Simulation summary

crystal, space group, case, method, result, experiment
cubic CsI, -, -, DFT (PBE), a 4.670 Å; ρ_calc 4.236 g cm⁻³; ⟨dNN⟩ 4.044 Å; shortest interatomic distance 4.044 Å, "a = 4.567 Å (CsCl type, powder, 300 K, X-ray diffraction), density = 4.51 g/cm³ (298 K, unactivated)"
orthorhombic Ga2Al2PN3, No. 42, -, DFT (PBE), a 6.704 Å; cell parameter along the b axis 6.796 Å; lattice constant c 9.281 Å; ρ_calc 4.185 g cm⁻³; ⟨dNN⟩ 1.991 Å; shortest interatomic distance 1.921 Å, -
orthorhombic ZrSnSe4 (zirconium tin selenide), No. 74, -, DFT (PBE), a 7.613 Å; cell parameter along the b axis 7.799 Å; lattice constant c 11.21 Å; ρ_calc 5.246 g cm⁻³; ⟨dNN⟩ 2.720 Å; mean interatomic distance between zirconium and its 6 nearest neighbouring atoms 2.719 Å, -
orthorhombic PbCrO4 (lead chromium oxide), No. 65, -, DFT (PBEsol), a 6.667 Å; cell parameter along the b axis 6.711 Å; lattice constant c 3.131 Å; ρ_calc 7.661 g cm⁻³; ⟨dNN⟩ 1.949 Å; shortest interatomic distance 1.892 Å, "PbCrO4 (crocoite, P21/c): density = 6.12 g/cm³"
hexagonal ordered Ta0.5Nb0.5N, No. 174, -, DFT (PBEsol), a 5.188 Å; lattice constant c 5.790 Å, -
LaYO3, P-3m1, -, DFT (PBEsol), a 3.780 Å; lattice constant c 11.84 Å; ρ_calc 6.256 g cm⁻³; ⟨dNN⟩ 2.333 Å; shortest interatomic distance 2.239 Å, -
rhombohedral AlF3, -, "Ga substitutional on Al, on 1 of 8 sublattice sites", DFT (PBEsol), a 4.955 Å; lattice constant c 12.58 Å; average of the 6 shortest interatomic distances from the doping site 1.884 Å; relative change in volume per atom 0.899 %, -
monoclinic ordered In0.75Ga0.25Te, No. 6, -, r2SCAN+D3(BJ), a 7.375 Å; cell parameter along the b axis 4.254 Å; lattice constant c 9.129 Å; ρ_calc 5.566 g cm⁻³; ⟨dNN⟩ 2.726 Å; angle between the a and c axes of the conventional cell 105.6 degrees, -